Calculated properties

formula; space group; method; max. atomic moment [Bohr magnetons]; spontaneous magnetization [T]
Ba2Tc3O8; Cmmm; PBE0; 1.57; 0.00